Crystal & Space group & Theory & Result \\
\hline
SrNiGe$_{2}$ & No. 63 & r2SCAN meta-GGA & rms group velocity of electrons at the Fermi energy 5.41 10⁵ m/s; ω$_{p}$,a 4.63 eV; plasma frequency ω$_{p}$ along b 3.16 eV; ω$_{p}$,c 5.40 eV \\
Ti$_{3}$Re & No. 71 & r2SCAN meta-GGA & rms group velocity of electrons at the Fermi energy 3.18 10⁵ m/s; ω$_{p}$,a 4.64 eV; plasma frequency ω$_{p}$ along b 3.32 eV; ω$_{p}$,c 3.52 eV \\
HfTi$_{3}$N$_{4}$ & No. 221 & r2SCAN meta-GGA & rms group velocity of electrons at the Fermi energy 7.18 10⁵ m/s; ω$_{p}$,a 7.35 eV; plasma frequency ω$_{p}$ along b 7.35 eV; ω$_{p}$,c 7.35 eV \\
SiTe$_{2}$ & No. 164 & r2SCAN meta-GGA & rms group velocity of electrons at the Fermi energy 5.37 10⁵ m/s; ω$_{p}$,a 4.27 eV; plasma frequency ω$_{p}$ along b 4.27 eV; ω$_{p}$,c 2.42 eV \\
BaTaO$_{3}$ & No. 221 & r2SCAN meta-GGA & rms group velocity of electrons at the Fermi energy 7.36 10⁵ m/s; ω$_{p}$,a 4.89 eV; plasma frequency ω$_{p}$ along b 4.89 eV; ω$_{p}$,c 4.89 eV \\
Sr$_{4}$TlSn$_{3}$ & No. 25 & r2SCAN meta-GGA & rms group velocity of electrons at the Fermi energy 4.96 10⁵ m/s; ω$_{p}$,a 1.97 eV; plasma frequency ω$_{p}$ along b 3.13 eV; ω$_{p}$,c 0.68 eV \\
Ti$_{3}$SiN & No. 63 & r2SCAN meta-GGA & rms group velocity of electrons at the Fermi energy 3.53 10⁵ m/s; ω$_{p}$,a 4.75 eV; plasma frequency ω$_{p}$ along b 2.16 eV; ω$_{p}$,c 2.79 eV \\
Sc$_{2}$PdGe & No. 11 & r2SCAN meta-GGA & rms group velocity of electrons at the Fermi energy 3.79 10⁵ m/s; ω$_{p}$,a 1.22 eV; plasma frequency ω$_{p}$ along b 1.13 eV; ω$_{p}$,c 2.71 eV \\
Ni$_{3}$PdSi$_{4}$ & No. 11 & r2SCAN meta-GGA & rms group velocity of electrons at the Fermi energy 6.73 10⁵ m/s; ω$_{p}$,a 5.42 eV; plasma frequency ω$_{p}$ along b 5.13 eV; ω$_{p}$,c 4.36 eV \\
NiRu3 & P63/mmc & r2SCAN meta-GGA & rms group velocity of electrons at the Fermi energy 3.59 10⁵ m/s; ω$_{p}$,a 5.22 eV; plasma frequency ω$_{p}$ along b 5.22 eV; ω$_{p}$,c 5.39 eV \\
Pt5HgP & P4/mmm & r2SCAN meta-GGA & rms group velocity of electrons at the Fermi energy 5.39 10⁵ m/s; ω$_{p}$,a 4.59 eV; plasma frequency ω$_{p}$ along b 4.59 eV; ω$_{p}$,c 3.95 eV \\
Ca$_{6}$MgAg$_{2}$ & No. 71 & r2SCAN meta-GGA & rms group velocity of electrons at the Fermi energy 3.27 10⁵ m/s; ω$_{p}$,a 2.44 eV; plasma frequency ω$_{p}$ along b 3.12 eV; ω$_{p}$,c 2.71 eV \\
HfTaC$_{2}$ & No. 166 & r2SCAN meta-GGA & rms group velocity of electrons at the Fermi energy 8.30 10⁵ m/s; ω$_{p}$,a 6.30 eV; plasma frequency ω$_{p}$ along b 6.30 eV; ω$_{p}$,c 6.67 eV \\
PtSi & P213 & r2SCAN meta-GGA & rms group velocity of electrons at the Fermi energy 2.79 10⁵ m/s; ω$_{p}$,a 1.14 eV; plasma frequency ω$_{p}$ along b 1.14 eV; ω$_{p}$,c 1.14 eV \\
Ni3RhSi4 & P21/m & r2SCAN meta-GGA & rms group velocity of electrons at the Fermi energy 5.55 10⁵ m/s; ω$_{p}$,a 4.64 eV; plasma frequency ω$_{p}$ along b 4.54 eV; ω$_{p}$,c 2.47 eV \\
Y$_{3}$HfN$_{4}$ & No. 65 & r2SCAN meta-GGA & rms group velocity of electrons at the Fermi energy 9.28 10⁵ m/s; ω$_{p}$,a 4.95 eV; plasma frequency ω$_{p}$ along b 4.74 eV; ω$_{p}$,c 5.01 eV \\
CaNbO$_{3}$ & No. 62 & r2SCAN meta-GGA & rms group velocity of electrons at the Fermi energy 4.89 10⁵ m/s; ω$_{p}$,a 4.23 eV; plasma frequency ω$_{p}$ along b 4.03 eV; ω$_{p}$,c 3.88 eV \\
Pd4GaSn & Pnma & r2SCAN meta-GGA & rms group velocity of electrons at the Fermi energy 6.71 10⁵ m/s; ω$_{p}$,a 4.82 eV; plasma frequency ω$_{p}$ along b 5.38 eV; ω$_{p}$,c 4.42 eV \\
WZnAl$_{2}$ & No. 139 & r2SCAN meta-GGA & rms group velocity of electrons at the Fermi energy 6.83 10⁵ m/s; ω$_{p}$,a 2.40 eV; plasma frequency ω$_{p}$ along b 2.40 eV; ω$_{p}$,c 2.21 eV \\
HfNiAg & I4mm & r2SCAN meta-GGA & rms group velocity of electrons at the Fermi energy 5.54 10⁵ m/s; ω$_{p}$,a 4.58 eV; plasma frequency ω$_{p}$ along b 4.58 eV; ω$_{p}$,c 3.31 eV \\
V$_{5}$Si$_{3}$N & No. 193 & r2SCAN meta-GGA & rms group velocity of electrons at the Fermi energy 2.35 10⁵ m/s; ω$_{p}$,a 2.70 eV; plasma frequency ω$_{p}$ along b 2.70 eV; ω$_{p}$,c 3.04 eV \\
Ti$_{2}$AlN & No. 194 & r2SCAN meta-GGA & rms group velocity of electrons at the Fermi energy 4.14 10⁵ m/s; ω$_{p}$,a 4.14 eV; plasma frequency ω$_{p}$ along b 4.14 eV; ω$_{p}$,c 3.54 eV \\
Nb2GaC MAX phase & P63/mmc & r2SCAN meta-GGA & rms group velocity of electrons at the Fermi energy 5.06 10⁵ m/s; ω$_{p}$,a 5.17 eV; plasma frequency ω$_{p}$ along b 5.17 eV; ω$_{p}$,c 2.83 eV \\
Mg2Pt2Ga & C2/c & r2SCAN meta-GGA & rms group velocity of electrons at the Fermi energy 6.90 10⁵ m/s; ω$_{p}$,a 3.25 eV; plasma frequency ω$_{p}$ along b 3.10 eV; ω$_{p}$,c 5.29 eV \\
AcAu$_{3}$ & No. 194 & r2SCAN meta-GGA & rms group velocity of electrons at the Fermi energy 8.03 10⁵ m/s; ω$_{p}$,a 2.92 eV; plasma frequency ω$_{p}$ along b 2.92 eV; ω$_{p}$,c 5.69 eV \\
ScZrN & P-6m2 & r2SCAN meta-GGA & rms group velocity of electrons at the Fermi energy 3.10 10⁵ m/s; ω$_{p}$,a 2.48 eV; plasma frequency ω$_{p}$ along b 2.48 eV; ω$_{p}$,c 1.36 eV \\
Y2AlGe3 & Pnma & r2SCAN meta-GGA & rms group velocity of electrons at the Fermi energy 4.60 10⁵ m/s \\
rock salt VC & No. 225 & r2SCAN meta-GGA & rms group velocity of electrons at the Fermi energy 5.02 10⁵ m/s \\
Sr2AuN & Cmcm & r2SCAN meta-GGA & rms group velocity of electrons at the Fermi energy 3.07 10⁵ m/s; ω$_{p}$,a 1.08 eV; plasma frequency ω$_{p}$ along b 0.40 eV; ω$_{p}$,c 0.88 eV \\
Ba$_{2}$NbO$_{4}$ & No. 139 & r2SCAN meta-GGA & rms group velocity of electrons at the Fermi energy 4.00 10⁵ m/s; ω$_{p}$,a 3.35 eV; plasma frequency ω$_{p}$ along b 3.35 eV; ω$_{p}$,c 0.49 eV \\
A15 Nb3Pt & Pm-3n & r2SCAN meta-GGA & rms group velocity of electrons at the Fermi energy 1.84 10⁵ m/s; ω$_{p}$,a 2.72 eV; plasma frequency ω$_{p}$ along b 2.72 eV; ω$_{p}$,c 2.72 eV \\
RuBe$_{4}$ & No. 63 & r2SCAN meta-GGA & rms group velocity of electrons at the Fermi energy 6.58 10⁵ m/s; ω$_{p}$,a 6.38 eV; plasma frequency ω$_{p}$ along b 4.45 eV; ω$_{p}$,c 6.16 eV \\